compound  space group  system  functional  remark  γ_surf [J/m^2]
rhombohedral Ca9Nb7O24  R-3, rhombohedral  (11-20) slab  DFT-PBEsol  -  1.28
orthorhombic Nb3CrMn2AlSi2  Amm2, orthorhombic  (140) slab  DFT-r2SCAN  -  2.17
C14 HfFe2  P6_3/mmc, hexagonal  (0001) slab  DFT-r2SCAN  -  2.60
monoclinic Sn2Ge  C2/m, monoclinic  (110) slab  DFT-r2SCAN  -  0.76
rhombohedral LiSbF6  R-3, rhombohedral  (01-12) slab  DFT-r2SCAN  -  0.16
CsTiTe2  R-3m  (10-11) surface  DFT-r2SCAN  -  0.17
monoclinic LiLaY2TiO7  P2_1, monoclinic  (101) slab  DFT-r2SCAN  -  1.01
dmitryivanovite (CaAl2O4)  -  (10-1) slab  DFT-r2SCAN  perhaps lowered by a distortion  1.31
trigonal LiZn3Sc2S6  P3m1, trigonal  (0001) slab  r2SCAN+rVV10  -  0.56
tetragonal ScHg2Sn  P4/mmm, tetragonal  (101) slab  r2SCAN+rVV10  -  0.97
tetragonal FeAg  P4/mmm, tetragonal  (211) slab  DFT-r2SCAN  -  1.43
monoclinic AsS2  P2_1, monoclinic  (12-1) slab  r2SCAN+rVV10  -  0.24
tetragonal Cu2AuAsS4  I-42m, tetragonal  (211) slab  r2SCAN+rVV10  -  0.44
CaNbO3  R3c  (11-20) surface  DFT-r2SCAN  -  1.18
Li2O  P-3  (11-20) surface  DFT-r2SCAN  perhaps lowered by a distortion  0.69
V5GaSb2  I4/mcm  (101) surface  DFT-r2SCAN  may be polar  1.46
Y2BiSe  P63/mmc  (10-12) surface  DFT-r2SCAN  -  0.78
LaCrCoSi2  P4/nmm  (103) surface  DFT-PBEsol  -  1.60
chalcopyrite ZnSnN2  -  (114) slab  DFT-PBEsol  -  1.79
monoclinic CaMn(PO4)2  C2/m, monoclinic  (11-2) slab  r2SCAN+U  -  0.79
rhombohedral Fe3Co4  R-3, rhombohedral  (3-2-12) slab  DFT-r2SCAN  -  2.59
orthorhombic AlO(NO3)  Pnma, orthorhombic  (100) slab  DFT-r2SCAN  -  0.33
orthorhombic NaLaTc2O6  Pmc2_1, orthorhombic  (111) slab  DFT-r2SCAN  -  1.45
tetragonal ScFe2Ir4Zn  P4/mmm, tetragonal  (111) slab  DFT-r2SCAN  -  2.40
orthorhombic LaThCo4B4  F222, orthorhombic  (111) slab, spin-unpolarized  DFT-r2SCAN  -  1.61
Ni2CdPb  Fm-3m  (110) surface, no spin  r2SCAN+rVV10  -  1.00
hexagonal NbGe2  P6_222, hexagonal  (10-11) slab  DFT-r2SCAN  -  1.47
tetragonal Ni2Pd4CuAg  P4/mmm, tetragonal  (102) slab  DFT-r2SCAN  -  1.60
cyclododecasulfur (S)  -  (102) slab  r2SCAN+D4  -  0.12
monoclinic SbAsS3  P2_1/c, monoclinic  (101) slab  r2SCAN+rVV10  -  0.24
monoclinic BeSnAsP  Cc, monoclinic  (221) slab  DFT-r2SCAN  -  0.94
tetragonal Al2AsP  I-42d, tetragonal  (102) slab  DFT-r2SCAN  -  0.94